| Compound | System | Functional | Remark | Oxygen-17 quadrupolar coupling C_Q [MHz] |
|---|---|---|---|---|
| reduced-density amorphous InGaZnO$_{4}$ (ρ = 5.53 g cm⁻³) | O atom (bonded to 1 In, 1 Ga and 2 Zn; 2.67 Å from the defect) at an O vacancy holding one H (charge +1; as H on metal; the missing O was bonded to 3 In and 1 Zn; nearest metals In at 1.8 Å, In at 2.5 Å, In at 2.8 Å, In at 2.9 Å and Zn at 3.0 Å) | LAK on r2SCAN geometries | such values missed their lab check; a learned potential made the glass | 3.32 |